ZnTe, migration of the Zr interstitial, zinc-blende, singly positive, unpaired electrons: 3
functional: RPA+ on r2SCAN's orbitals
remark: The search reached its limit of time before it had tried every likely hop, so a lower path is likelier than usual; If the spin changes on the way, to 1 unpaired electrons, the barrier in r2SCAN could be as low as 1.38 eV; this method missed its lab check
migration energy E<sub>m</sub> for 3D transport: 2.10 eV

Ta (Im-3m), W migration by the vacancy mechanism, bcc, on Ta's site, paired with a vacancy of Ta
functional: r2SCAN
migration barrier for 3D percolation: 1.58 eV
highest TS energy among impurity hops: 1.58 eV
diffusivity activation energy E<sub>A</sub>: 4.52 eV
monovacancy formation energy: 3.05 eV
E<sub>b</sub> (solute–vacancy, positive = attractive): 0.11 eV

Y2O3, Y migration by the vacancy mechanism, bixbyite, charge -3
functional: r2SCAN
remark: not checked against measurements
migration energy for a single jump over the second-shortest distance (3.53 Å): 2.86 eV

KF, K migration by the vacancy mechanism, rock-salt, charge -1
functional: HSE06
migration barrier for the shortest hop (3.76 Å): 0.72 eV